Computed values

β-bismuth monoiodide (+1% uniaxial strain along [100]) was studied in LDA, where its hole effective mass mh* harmonically averaged over directions equals 0.727 m₀.